Computed values

Crystal, System, Method, Remark, Electron work function [eV]
Ti2SSe3, sheet, GGA-PBE, -, 5.40
MoSnS2Se2, 2D slab, GGA-PBEsol, -, 5.43
NbTe2, 2D slab, r²SCAN, -, 5.17
CuO, "2D slab, lattice parameters set to SnO values", GGA-PBE, -, 3.98
NbSSe, "2D slab, +1.5% in-plane biaxial strain", r²SCAN, doubtful, 6.00
TiSe2, 2D slab, GGA-PBEsol, -, 5.34
SnTaSe2S2, 2D slab, r²SCAN, -, 5.28
C, "2D slab, in-plane uniaxial ε = +0.75%, ⊥ shortest lattice translation", GGA-PBEsol, doubtful, 4.34
SbI2, 2D slab, r²SCAN, -, 4.73
FeVSe2Te2, "sheet, on the lattice of FeVS2Te2", MS2, doubtful, 4.28
SnTiSe4, 2D slab, GGA-PBE, -, 5.93
SbVSe4, 2D slab, GGA-PBE, not the ground state, 5.44
ZnMnPCl, 2D slab, GGA-PBE, not the ground state; doubtful, 4.52
Sn2TaHfS8, "2D slab, -0.75% in-plane biaxial strain", LDA, -, 5.95
MnGaAlS4, "sheet, +4.5% uniaxial strain in its plane, at right angles to a shortest lattice vector, other dimensions held", GGA-PBE, doubtful, 3.78
CrTe2, "2D slab, uniaxial ε = +0.8% along the shortest lattice translation", r²SCAN, -, 5.45
PbCr2GeI2, 2D slab, GGA-PBE, doubtful, 4.53
MoVS4, sheet, optB86b-vdW, -, 6.10
NbHfS4, "2D slab, lattice parameters set to HfNbSe4 values", WC, -, 5.53
WMo3SeTe7, sheet, GGA-PBEsol, doubtful, 4.54
ordered NbS1.5Se0.5, "2D slab, +1.2% in-plane biaxial strain", GGA-PBE, doubtful, 6.02
W2VS4Se2, sheet, r²SCAN, doubtful, 5.52
WReTe3S, 2D slab, GGA-PBEsol, -, 4.54
ReWS3Se, 2D slab, LDA, doubtful, 4.33
ReMo2S6, 2D slab, AM05, -, 4.19
ReW2S6, 2D slab, BLYP, -, 3.80
ordered Zr0.5Ti0.5Te2, "2D slab, +2.4% in-plane biaxial strain", r2SCAN+D3(BJ)-ATM, -, 4.97
Ga2SeTe2, "2D slab, lattice parameters set to Sb2SeTe2 values", GGA-PBEsol, doubtful, 5.81
ZrTiSe2Te2, sheet, LDA, doubtful, 5.04
HfZrSe2Te2, 2D slab, r²SCAN, -, 4.87
FeS, sheet, HSE06, doubtful: this k-mesh is coarse for a metal, 4.96
PtSnTe4, 2D slab, GGA-PBEsol, -, 4.75